compound, symmetry, case, theory, remark, result
sinoite (disilicon dinitride oxide), -, "aluminum–aluminum defect pair (AlSi–AlSi), charge 0, spin 1, about C1 symmetry", r²SCAN on HSE06 geometries, -, integrated spin density summed over all Al sites -0.01 electrons; integrated spin density summed over all N sites 1.86 electrons; integrated spin density summed over all O sites 0.17 electrons; integrated spin density summed over all Si sites -0.01 electrons
P4̅m2 InAlP2 with C at 6.8×10²⁰ cm⁻³ on 3.12% of P sites, -, "ordered alloy, periodic array of neutral dopants, at the undoped r2SCAN lattice, no spin-orbit coupling", LAK on r²SCAN geometries, the same calculation in HSE06 missed its lab check, "calculated ΔEg (undoped host, same hole density, jellium background) 0.024 eV; conductivity effective mass of the undoped host with an equal hole concentration in jellium 0.705 m_0; unscreened plasma energy of the pristine host with as many holes and a uniform compensating background charge 1.15 eV"
bare (001) surface of C54-TiSi2, -, "F atom (in F4Ta; bonded to Ta; one of 2 alike) of reacted TaF5 (split into F4Ta (on Si and Ti) and F (on Ti)), coverage 0.64 per nm²", RPBE ΔSCF on r²SCAN+rVV10 geometries, "not checked against measurements; the thin slab distorts; the surface is metastable, as it has a lower form; other products may be lower", "ΔEB(F 1s) + Φ(adsorbate-free surface), relative to the average over 5 F bonded to Ta in gaseous TaF5 -4.66 eV"
β-silicon carbide, -, "boron–hydrogen defect pair (B_C–H_i), 3C polytype, charge +1, spin 1/2, about C2v symmetry, nucleus: Si with 4 C at 1.88 to 1.90 Å, 4.78 Å from the atom with the most spin, mean of 2 alike", r²SCAN on HSE06 geometries, probably depends on the cell's size, spin density integrated over the atom's Voronoi cell 0.007 electrons
monoclinic HfO2, P21/c, "La on Hf's site next to interstitial Cu, net spin 1 μB at charge -1 and 0 μB at charge -2", DD-r²SCAN, "one charge is never the lowest (negative U); from an extrapolated curve; such barriers missed their lab check, and real ones can be far lower", "electron capture barrier Eb (classical, CCD, initial charge state q = -1) 0.01 eV"
Zr2Al2O7 (amorphous), -, "reaction Zr-O + HBr → Zr-Br + H-O of one molecule with one Zr-O bond, at one 2.15 Å bond picked for a low transition state, with the attacked Zr bonded to 7 O, and the leaving O to 2 Al and 1 Zr at angles of 103° and 129° to the bond", PBE0-D3(BJ) on r²SCAN+rVV10 geometries, a learned potential made the glass; the molecule splits at another bond first; the attacked bond doesn't fully break, calculated supercell band gap at Γ in the product state 5.49 eV
"sphalerite-type AlN with Ga and Y occupying 4.17% and 4.17% of the cation sublattice, respectively", -, "stress-free, one quasi-random Al44Ga2Y2N48 cell", r²SCAN+rVV10, -, average effective coordination number of Al 4.0; average length of bonds to Al 1.896 Å; average effective coordination number of Y 4.0; average length of bonds to Y 2.178 Å; average effective coordination number of Ga 4.0; average length of bonds to Ga 1.952 Å
amorphous In-Ga-Zn oxide (In:Ga:Zn = 1:3:2), -, "Ga atom (neighbours O at 1.86, 1.87 and 1.89 Å; H at 1.53 Å; nearest metal Zn at 2.86 Å; 1.53 Å from the defect) at an O vacancy holding one H (charge -1; as H on metal; the missing O was bonded to 2 Ga and 1 Zn; nearest metals Ga at 1.6 Å, Zn at 1.7 Å, Ga at 1.9 Å, Ga at 2.9 Å and Zn at 3.4 Å)", HSE06 ΔSCF on r²SCAN geometries, "not checked against measurements; a learned potential made the glass; it may ionize in a larger cell; metals trap two of the electrons, and in HSE06 such forms are almost never as stable as charge +1; without the cell's charged background, about 0.2 eV higher per unit of positive charge", Ga 2p core-level shift (CLS) from the mean Ga binding energy in the pristine film -0.33 eV